DFT results

At the r²SCAN level, Ni$_{12}$Yb$_{2}$P$_{7}$ (P-6, hexagonal) shows a DOS(E$_{F}$) of 0.76 per eV per atom.